According to transition-state theory on optB88-vdW//r2SCAN+rVV10, the reaction [C4H9S]* + HfCp2Me2 → Me* + [C4H9S]Hf(C5H5)2Me (HfCp2Me2 = bis(cyclopentadienyl)dimethylhafnium) at a full inhibitor layer of butanethiol (bound by BuSH → C4H9S* + ½ H2; 6.1 per nm²), less one molecule per cell, on bare (111) face of copper (A = 1.48 nm², P = 10 Pa) (remark: not checked against measurements; a structure isn't fully relaxed; from a constrained structure, not a true saddle; with estimated vibrations) has an Arrhenius activation energy for reaction from the adsorbed state (250 °C) of 3.93 eV, a lg(k/s⁻¹) for the reaction starting from the adsorbed state, 250 °C of -25.9 and a log10 of the reactive sticking coefficient at 250 °C of -37.0.
According to transition-state theory on r2SCAN+rVV10, the reaction Cl* + aniline → NHPh* + HCl on HfO2(-111) (monoclinic, chlorinated, terminal Cl 2.3/nm², bridging Cl 6.9/nm²) (A = 1.31 nm², P = 10 Pa) (remark: this method missed its lab check on sticking probabilities; a lower path may exist; includes the strain of a crowded layer; the saddle may be that of another motion) has an Arrhenius activation energy for reaction from the adsorbed state (250 °C) of 1.50 eV, a log10 of the prefactor of the reaction from the adsorbed state in s⁻¹ at 250 °C of 11.3, a lg(k/s⁻¹) for the reaction starting from the adsorbed state, 250 °C of -3.1, a log10(k_−1/s⁻¹) for the reverse step at 250 °C of 7.6 and a log10 of the reactive sticking coefficient at 250 °C of -15.0.
According to transition-state theory on r2SCAN+rVV10, the reaction O-H* + NiCp2 → O-Ni(C5H5)* + CpH (NiCp2 = bis(cyclopentadienyl)nickel) on amorphous SiO2 with 4.1×10¹⁴ OH/cm² (A = 1.45 nm², P = 10 Pa) (remark: this method missed its lab check on sticking probabilities; one patch of a glass that a learned potential made; the adsorbed and transition states count from slightly different forms of the surface; the reference surface relaxed to a lower form; the slab has a lower form) has an Arrhenius activation energy for reaction from the adsorbed state (250 °C) of 0.93 eV, a log10 of the prefactor of the reaction from the adsorbed state in s⁻¹ at 250 °C of 12.4 and a lg(k/s⁻¹) for the reaction starting from the adsorbed state, 250 °C of 3.5.
At the transition-state theory on optB88-vdW//r2SCAN+rVV10 level, the reaction C2H5* + H2 → C2H6 + H* at a full inhibitor layer of iodoethane (bound by EtI → C2H5* + I*; 1.7 per nm²) on clean TiN(100) (A = 1.78 nm², P = 10 Pa) (remark: r2SCAN+rVV10 missed its lab check on layers' densities and losses) shows an Arrhenius activation energy for reaction from the adsorbed state (250 °C) of 0.69 eV, a lg(k/s⁻¹) for the reaction starting from the adsorbed state, 250 °C of 5.3, a log10(k_−1/s⁻¹) for the reverse step at 250 °C of 3.1, a kB T² d ln k_des/dT for the gaseous product at 250 °C of 0.46 eV, a common logarithm of k_des in s⁻¹ for the volatile product at 250 °C of 11.0 and a log10 of the reactive sticking coefficient at 250 °C of -8.2.